Formula & System & Theory & Remark & Product ρλ of resistivity and mean free path (constant mean free path) [×10⁻¹⁶ Ω m²] \\
\hline
A15 Nb3Si & r2SCAN-optimized geometry & r2SCAN+SOC & the lattice has imaginary phonons at 295 K in one or more functionals & 9.61 \\